Calculated properties

Within LAK on r2SCAN geometries, P63mc ZnO containing 2.6×10²¹ cm⁻³ of Sn_Zn substitutional defects (6.25% of Zn sites) (neutral dopants in a periodic supercell, undoped r2SCAN lattice parameters, without SOC) (remark: not checked against measurements) is found to have a mean energy of the Sn p level in the conduction band (above the valence band edge) of 4.86 eV, a bottom of the Sn p level in the conduction band (above the valence band edge) of 4.66 eV, a top of the Sn p level in the conduction band (above the valence band edge) of 5.15 eV, a filling of the Sn p level in the conduction band of 0.0 % and a share on Sn of the Sn p level in the conduction band of 36 %.